Computed values

formula  case  method  remark  result
amorphous In-Ga oxide (In:Ga = 1:5)  O atom (bonded to 1 In and 2 Ga; 2.56 Å from the defect) at an O vacancy (charge +2; the missing O was bonded to 4 Ga; nearest metals Ga at 2.2 Å, Ga at 2.2 Å, Ga at 2.5 Å, Ga at 2.7 Å and Ga at 3.5 Å)  DFT-r2SCAN  such values missed their lab check; a learned potential made the glass  NQCC C_Q for ¹⁷O -4.33 MHz; electric-field-gradient (EFG) asymmetry η 0.34
Si-Si scission by HF2⁻(aq) (Si model cluster: Si(OH)3-SiH3)  6 further explicit waters, etchant at 1 mol/L, associative path  ωB97M-V/C-PCM//B3LYP-D4  this method missed its lab check  activation free energy at 25 °C (largest rise from the reactants or any earlier minimum) 65.2 kJ/mol; log₁₀(k_TST/s⁻¹) per bond (25 °C, [etchant] = 1 M) 1.4
the aqueous equilibrium H3P2O7⁻ ⇌ H2P2O7²⁻ + H⁺  ligand, in any protonation state: pyrophosphate  PBE0-D3(BJ)/SMD//B3LYP-D4 with no outer waters and a literature proton hydration energy  the same calculation in ωB97M-V/SMD missed its lab check; the method's mean absolute error on like measurements is 3.8 log units  pK_a at 25 °C 3.3
baddeleyite-type hafnium oxide  interstitial ruthenium diffusion, path: the lowest for long-range travel within one plane, charge +1  DFT-HSE06  the supercell may bias an open shell's anisotropy; not checked against measurements  lowest principal value of the elastic dipole difference, saddle point minus orientation-averaged ground state (positive = expansive) -4.3 eV; intermediate principal component of the activation elastic dipole, saddle point minus orientation-averaged ground state (positive if it expands the crystal) 13.3 eV; ΔP_max, largest principal elastic dipole of the transition state after subtracting the orientation-averaged ground-state dipole (positive for dilatation of the crystal) 27.8 eV